Calculated properties

- (112̄0) BiSn₃LiTe₅ surface [R3m], d_slab = 6.6 Å: N12 computed lowest direct bandgap 0.540 eV
- (112̄0) In₄P₃As surface [R3m], d_slab = 8.4 Å: PBEsol computed lowest direct bandgap 1.160 eV